Calculated properties

| Compound | System | Functional | Remark | ¹¹⁵In Fermi contact hyperfine coupling [MHz] | ¹¹⁵In HFCC (smallest-magnitude principal component) [MHz] | ¹¹⁵In A-tensor principal value (middle by absolute value) [MHz] | A_max(¹¹⁵In) (hyperfine principal value of largest magnitude) [MHz] |
|---|---|---|---|---|---|---|---|
| a-In-Zn-O (cation ratio In:Zn = 5:1) | In atom (neighbours O at 2.10, 2.12, 2.15, 2.18 and 2.23 Å; nearest metal In at 3.04 Å; 2.2 Å from the defect) at an O vacancy with one H 3.6 Å away (charge 0; as H on metal; the missing O was bonded to 4 In; the metals nearest to the vacant site are In at 2.0 Å, In at 2.2 Å, In at 2.4 Å, In at 2.5 Å and In at 3.5 Å) | DFT-r2SCAN | not checked against measurements; a learned potential made the glass; it may ionize in a larger cell; this method's Ga and In couplings were 30 to 70% too small in two measured radicals; the isotropic part lacks core polarization; this form is never the stable one in HSE06 | 765 | 732 | 732 | 833 |
| amorphous InGaZnO4 of low density (5.24 g/cm³) | In atom (neighbours O at 2.09, 2.14, 2.15, 2.19, 2.25 and 2.36 Å; nearest metal Ga at 2.97 Å; 5.24 Å from the defect) at an O vacancy holding one H (charge 0; as H on metal; the missing O was bonded to 1 In and 2 Zn; nearest metals Zn at 1.6 Å, Zn at 2.0 Å, In at 2.1 Å, Zn at 3.8 Å and In at 4.0 Å) | LAK on r2SCAN geometries | not checked against measurements; a learned potential made the glass; it may ionize in a larger cell; the isotropic part lacks core polarization; this form is never the stable one in HSE06 | 219 | 215 | 216 | 225 |
| amorphous mixed oxide of indium, gallium and zinc in the atomic proportions 2:3:1 | In atom (neighbours O at 2.11, 2.12, 2.14, 2.17 and 2.28 Å; nearest metal Ga at 3.11 Å; 4.2 Å from the defect) at an O vacancy with one H 2.3 Å away (charge 0; as H on metal; the missing O was bonded to 2 In and 1 Ga; the metals nearest to the vacant site are Ga at 1.7 Å, In at 1.8 Å, In at 2.5 Å, Ga at 2.9 Å and Zn at 3.1 Å) | DFT-r2SCAN | not checked against measurements; a learned potential made the glass; this method's Ga and In couplings were 30 to 70% too small in two measured radicals; the isotropic part lacks core polarization; this form is never the stable one in HSE06 | 70.0 | 68.0 | 68.3 | 73.7 |